Simulation summary

(110)-oriented Au2AgZn surface (P4/mmm), film thickness 8.3 Å by DFT-r2SCAN -> work function 4.55 eV